Ag1 In1 S2 (R-3m, rhombohedral) by HSE06 -> calculated direct gap Eg^dir 2.13 eV, calculated band gap including spin-orbit coupling 1.98 eV [experiment: Ag1 In1 S2 (chalcopyrite, I-42d): band gap 1.9 eV (direct, at unspecified low temperature, electroreflectance); Ag1 In1 S2 (tetragonal chalcopyrite-type): band gap 1.87 eV]